With r2SCAN+rVV10, we obtain for W2MoTe2Se2S2 (P3m1) a DOS at the Fermi level (SOC included) of 0.04 per eV per atom.